First-principles data

We ran r2SCAN+rVV10 on one HCl molecule in porous organosilicate glass (SiCOH) with two methyl groups to three Si (modelled as Si27C18O45H54) (at one cell's bottleneck, centred 3.06 Å from the nearest atom of the undisturbed glass, closest contact H to H 2.10 Å) (remark: the glass is a bond-switching model; a lower path may be missing; the top is approximate, as no saddle converged) and found that its site-to-site jump distance across the barrier is 4.3 angstrom, its maximum host-atom displacement between the endpoints of the migration step is 0.9 angstrom, its barrier height of that single hop above the higher of its two minima, at coarser numerical settings is 0.16 eV and its ΔE‡ for that one hop from the deeper to the shallower site (coarser settings) is 0.18 eV.

We ran r2SCAN+rVV10 on one H2O molecule in amorphous SiO2 (at one cell's bottleneck, centred 2.11 Å from the nearest atom of the undisturbed glass, closest contact H to O 1.79 Å) (remark: a learned potential made the glass) and found that its site-to-site jump distance across the barrier is 1.1 angstrom, its maximum host-atom displacement between the endpoints of the migration step is 0.5 angstrom, its barrier height of that single hop above the higher of its two minima, at coarser numerical settings is 0.02 eV and its ΔE‡ for that one hop from the deeper to the shallower site (coarser settings) is 0.07 eV.

When one Xe atom in amorphous Si-O-C network in which 9% of the atoms are C and none are H (model stoichiometry Si$_{42}$C$_{10}$O$_{64}$) (at one cell's bottleneck, in a ring of 10 Si, 1 C and 9 O atoms, centred 2 Å from the nearest atom of the undisturbed glass, closest contact Xe to O 2.75 Å) is calculated with r2SCAN+rVV10 (remark: the glass is a bond-switching model), the site-to-site jump distance across the barrier is 6.2 angstrom, the maximum host-atom displacement between the endpoints of the migration step is 0.2 angstrom, the barrier height of that single hop above the higher of its two minima, at coarser numerical settings is 2.49 eV and the ΔE‡ for that one hop from the deeper to the shallower site (coarser settings) is 2.50 eV.

We ran r2SCAN+rVV10 on one HF molecule in organosilicate glass (SiCOH) with one methyl group to each Si (modelled as Si22C22O33H66) (at one cell's bottleneck, centred 1.59 Å from the nearest atom of the undisturbed glass, closest contact H to H 1.98 Å) (remark: the glass is a bond-switching model) and found that its site-to-site jump distance across the barrier is 2.3 angstrom, its maximum host-atom displacement between the endpoints of the migration step is 1.8 angstrom, its barrier height of that single hop above the higher of its two minima, at coarser numerical settings is 0.16 eV and its ΔE‡ for that one hop from the deeper to the shallower site (coarser settings) is 0.20 eV.

We ran r2SCAN+rVV10 on one Ne atom in hydrogenated amorphous silicon carbonitride (SiCN:H) with 21% H (modelled as Si46N32C26H28) (at one cell's bottleneck, in a ring of 9 Si, 4 C and 5 N atoms, centred 1.45 Å from the nearest atom of the undisturbed glass, closest contact Ne to H 1.82 Å) (remark: the glass is a bond-switching model) and found that its site-to-site jump distance across the barrier is 5.7 angstrom, its maximum host-atom displacement between the endpoints of the migration step is 0.2 angstrom, its barrier height of that single hop above the higher of its two minima, at coarser numerical settings is 0.85 eV and its ΔE‡ for that one hop from the deeper to the shallower site (coarser settings) is 1.13 eV.

We ran r2SCAN+rVV10 on one Cl2 molecule in amorphous Si$_{36}$F$_{8}$O$_{68}$ representing fluorosilicate glass (SiOF) with 7 at.% F (at one cell's bottleneck, in a ring of 8 Si and 8 O atoms, centred 2.44 Å from the nearest atom of the undisturbed glass, closest contact Cl to O 2.84 Å) (remark: the glass is a bond-switching model) and found that its site-to-site jump distance across the barrier is 3.1 angstrom, its maximum host-atom displacement between the endpoints of the migration step is 0.7 angstrom, its barrier height of that single hop above the higher of its two minima, at coarser numerical settings is 0.59 eV and its ΔE‡ for that one hop from the deeper to the shallower site (coarser settings) is 0.61 eV.